With PBEsol, we obtain for ordered TiMnCoGa0.5Al0.5 in P-4m2 a B0 of 198 GPa. Calculations on Mg3AlSn4 in Pmmm with PET-MAD-S 1.6 (machine-learned potential) yield a B0 of 46 GPa. Calculations on VTiAs2 in Pmc21 (on the lattice of VCrAs2) with r2SCAN yield a B0 of 198 GPa. Calculations on ScHfPd4Si2 in Amm2 with SevenNet-0 (machine-learned potential) yield a B0 of 155 GPa. Calculations on VNb2WSe8 in Pmm2 with rVV10 yield a B0 of 46 GPa. Calculations on TaCo5 in C2/m with PET-OMat-S (machine-learned potential) yield a B0 of 188 GPa. With PET-OMAD-S (machine-learned potential), we obtain for Hf3InN in Pm-3m a B0 of 148 GPa. With r2SCAN, we obtain for RuCuCo2Al4 in I4/mmm a B0 of 187 GPa. With SevenNet-0+D3(BJ) (machine-learned potential), we obtain for BeZnSiGeAs4 in C2 (C2 order) a B0 of 64 GPa. With HSE06, we obtain for AuAlGeSe4 in I-4 (on the lattice of AuAlSiSe4) a B0 of 44 GPa. With MACE-MPA-0 (machine-learned potential), we obtain for Y5SiSe4 in I4/m a B0 of 71 GPa. Calculations on LaFeSi3 in I4mm with MACE-MPA-0 (machine-learned potential) yield a B0 of 135 GPa. Calculations on ordered Hg0.5Cd0.5S0.5Te0.5 in R3m with SevenNet-0 (machine-learned potential) yield a B0 of 38 GPa. In the lab, PNO (cristobalite-type, I-42d) shows a bulk modulus of 59.8 GPa (single crystal, 298 K, fourth-order Birch-Murnaghan fit to 55 GPa, single-crystal X-ray diffraction). With SevenNet-l3i5 (machine-learned potential), we obtain for PNO in I212121 a B0 of 48 GPa. With PET-OMat-S (machine-learned potential), we obtain for TlMgSbBr6 in P-31c a B0 of 14 GPa. Calculations on Pd8Ag3 in C2/m with EAM (force field) yield a B0 of 169 GPa. Calculations on GeCO4 in I-4 with MACE-MPA-0 (machine-learned potential) yield a B0 of 45 GPa. With vdW-DF-C09, we obtain for MnNi3S4 in P-43m a B0 of 74 GPa. With LDA, we obtain for WZn7 in Fm-3m a B0 of 140 GPa. With SevenNet-0 (machine-learned potential), we obtain for TiCrIr6 in P-6m2 a B0 of 285 GPa. Calculations on Mo3Al in Fm-3m with EAM (force field) yield a B0 of 172 GPa. Calculations on BeSiAs2 in Amm2 with r2SCAN yield a B0 of 81 GPa. Calculations on Ba2SrZr2SnO9 in P-3m1 with SevenNet-0 (machine-learned potential) yield a B0 of 149 GPa. Calculations on MoPd4Au3 in I4/mmm with PET-OMat-S (machine-learned potential) yield a B0 of 162 GPa.